First-principles data

Task: estimate the r²SCAN result for RuSc2Ca (P4/mmm, #123).
Answer: ε2 at 0.5 eV excluding the intraband (Drude) term 35, ε2 at 0.75 eV excluding the intraband (Drude) term 16, ε2 at 1 eV excluding the intraband (Drude) term 25, ε2 at 1.25 eV excluding the intraband (Drude) term 19, ε2 at 1.5 eV excluding the intraband (Drude) term 17 and ε2 at 2 eV excluding the intraband (Drude) term 13

Task: estimate the r²SCAN result for Hf4N5 (I4/m, #87).
Answer: ε2 at 3 eV excluding the intraband (Drude) term 7.7 and ε2 at 5 eV excluding the intraband (Drude) term 5.7

Task: estimate the r²SCAN result for ScAuZn (P-6m2).
Answer: ε2 at 3 eV excluding the intraband (Drude) term 7.8 and ε2 at 5 eV excluding the intraband (Drude) term 8.2

Task: estimate the r²SCAN result for Ag3La6N2 (I4/mmm, #139).
Answer: ε2 at 0.5 eV excluding the intraband (Drude) term 75, ε2 at 0.75 eV excluding the intraband (Drude) term 54, ε2 at 1 eV excluding the intraband (Drude) term 24, ε2 at 1.25 eV excluding the intraband (Drude) term 18, ε2 at 1.5 eV excluding the intraband (Drude) term 11 and ε2 at 2 eV excluding the intraband (Drude) term 7.6

Q: What does r²SCAN give for RuSi (ruthenium monosilicide) (C2/m, #12)?
A: The ε2 at 3 eV excluding the intraband (Drude) term is 17 and the ε2 at 5 eV excluding the intraband (Drude) term is 11.

Task: estimate the r2SCAN+rVV10 result for La4Sb2PN2 (C2/m, #12).
Answer: ε2 at 3 eV excluding the intraband (Drude) term 8.4 and ε2 at 5 eV excluding the intraband (Drude) term 8.2

Q: What does r²SCAN give for MgSrGe (P-62m, #189)?
A: The ε2 at 3 eV excluding the intraband (Drude) term is 15 and the ε2 at 5 eV excluding the intraband (Drude) term is 4.0.

Q: What does r²SCAN give for Ga3PdRh4 (P4/mmm, #123)?
A: The ε2 at 3 eV excluding the intraband (Drude) term is 13 and the ε2 at 5 eV excluding the intraband (Drude) term is 7.0.